Calculated properties

Crystal, Space group, Method, Remark, ΔE_mix vs. P4/mmm Nb2CN and P4/mmm Nb2SiN [meV atom⁻¹]
Nb4SiCN2, I4/mmm, GGA-PBE, doubtful: the cell and its end members may not have kept one structure, 103.9